* monoclinic ZrO2 (P21/c), nearest-neighbor Ca_Zr–F_O pair, charge 0, spin 1/2, on the O site with 3 Zr at a mean 2.09 Å, about C1 symmetry, nucleus: Zr with 7 O at 1.99 to 2.35 Å, 2.14 Å from the atom with the most spin: r2SCAN on HSE06 geometries (remark: this charge is never the stable one; the isotropic part lacks core polarization; in a test radical the isotropic part was over 25% off the all-electron value) ⁹¹Zr anisotropic hyperfine coupling constant b (A∥ = a + 2b) -2.16 MHz